Simulation summary

compound; symmetry; case; method; remark; result
O vacancy with added H near the interface of HfO2/SiO2 on Si0.75Ge0.25(001) strained to Si; -; in amorphous SiO2, 0.1 Å from interface 1, where SiO2 meets the top (001) surface of Si0.75Ge0.25; HSE06 hybrid DFT; "one site in one model; this method missed its lab check"; +1/-1 trap level above the Si0.75Ge0.25 valence band edge 0.61 eV
dissociative electron attachment to gas-phase YCl2I yielding YClI⁻ + Cl; -; -; PBE0-D3(BJ)//ωB97X-D3(BJ); not checked against measurements; thermochemical threshold at 0 K 3.78 eV
bare, unpassivated (001) surface of the C54 polymorph of TiSi2; -; "surface Si atom (bonded to Si and 3 Ti, and to 2 Si of the adsorbate; 0.1 Å above the adsorbate-free surface's top heavy atom) beside reacted Si2H6 (split into 2 × SiH3 (on Si and Ti)), adsorbed at a surface density of 0.64 × 10¹⁴ per cm²"; r2SCAN+rVV10; "the thin slab distorts; the surface is metastable, as it has a lower form; other products may be lower"; "Si–Si bond length 2.49 Å; shortest Si-Ti bond distance 2.58 Å; d_max(Si–Ti) 2.76 Å; shortest bond length Si-Si (to the adsorbate) 2.36 Å; longest bond length Si-Si (to the adsorbate) 2.45 Å"
reaction Ti(CH3CH(CH2)CH3)F3* + H* → TiF3* + CH3CH(CH3)CH3* on Al-terminated γ-TiAl(110); -; -; RPBE//rev-vdW-DF2; a much lower path may exist; activation barrier from reactants adsorbed at infinite separation 1.05 eV
wurtzite ZnO; P63mc; interstitial Ni; r2SCAN with HSE06 band edges; "a lower state may be missing; a further charge may be stable"; "maximum stable charge state, q_max 2 e; lowest stable charge state 0.00 e"
the gas-phase dissociative ionization e⁻ + AlMe(SH) → Al(SH)⁺ + CH3 + 2 e⁻; -; -; PBE0-D3(BJ)//ωB97X-D3(BJ); not checked against measurements; thermochemical threshold at 0 K 10.26 eV
Ga-doped rutile TiO2 with 2 Ga replacing Ti and 1 O vacancy per 8 formula units; -; coherent epitaxial (101) film on SnO2, most stable of the arrangements tested, P1 structure, in the ideal rutile frame; DFT-LDA; "not checked against measurements; for one orientation of the dopants; undoped rutile TiO2 comes out much too soft; includes local shifts around the defects"; "mean polar off-centring of titanium along the a axis 0.131 Å; mean polar displacement Δ_Ti along b 0.078 Å; average c-axis polar displacement of titanium atoms 0.093 Å"
NiAl (CsCl prototype), Σ5 (310)[001] symmetric tilt GB, Si on Ni site; -; X_Ni substitutional at the GB, distance to GB plane 2.0 Å, one X atom per 0.78 nm²; r2SCAN meta-GGA; not checked against measurements; E_seg relative to a substitutional site in bulk NiAl (negative if bound) -0.36 eV
gaseous Sn(Me-amd); -; name: (N,N'-dimethylacetamidinato)tin; ωB97M-V//ωB97X-D3(BJ); "not checked against measurements; a ground state's spin is unsure"; adiabatic electron affinity (AEA) for forming the rearranged anion 0.06 eV
Hf_Ti defect in a free-standing TiS3 monolayer; -; -; rev-vdW-DF2; -; ground-state charge for electron chemical potential at midgap 0.00 e
SiO2(101) (α-cristobalite, 4.9 NH2/nm²); -; reaction NH2* + aniline → NHPh* + NH3 (surface group's replacement), calculated in a cell of 1.63 square nanometers; r2SCAN+rVV10; the surface is metastable, as it has a lower form; newly formed Si–N bond distance in the final state 1.71 Å
a-InGaZnO (In:Ga:Zn = 2:1:2); -; "In atom (bonded to 5 O; 3.06 Å from the defect) at an O vacancy (charge +2; the missing O was bonded to 2 In and 1 Zn; nearest metals In at 2.3 Å, In at 2.4 Å, Zn at 2.8 Å, In at 2.8 Å and In at 3.1 Å)"; r2SCAN meta-GGA; "not checked against measurements; a learned potential made the glass; without the cell's charged background, about 0.2 eV higher per unit of positive charge; with the core hole its sign may differ"; "initial-state chemical shift of the In 1s binding energy from its mean in the defect-free film 0.36 eV; change in the atom's initial-state In 1s binding energy on introducing the defect -0.03 eV"